{"compound": "hydroxylated (101) face of α-cristobalite SiO2 with 4.9 OH nm⁻² present as single silanols", "system": "band of the O-H stretch of hydrogen-bonded OH bonded to Si (the lower in wavenumber of 2 such; one mode per cell) at the reacting site after the step O-H* + SiMe3(OEt) → O-SiMe2(OEt)* + CH4, 1.6 nm² surface cell", "method": "rev-vdW-DF2", "remark": "such values missed their lab check in r2SCAN+rVV10; the product may have lower forms", "harmonic vibrational wavenumber ν̃ [cm^-1]": 3298}
{"compound": "β-Si3N4(0001) with 6.0 NH2 and 6.0 NH per nm²", "system": "band of the rock of CH3 bonded to C (mixed with the rock of CH2 bonded to C and N; the lower in wavenumber of 2 such; 2 modes per cell) at the reacting site after the step N-H* + Hf(NEtMe)4 → N-Hf(NEtMe)3* + HNEtMe, 1.5 nm² cell", "method": "r2SCAN+rVV10", "remark": "such values missed their lab check in r2SCAN+rVV10; the product may have lower forms", "intensity-weighted mean harmonic frequency [cm^-1]": 794, "harmonic frequency with H replaced by D [cm^-1]": 590}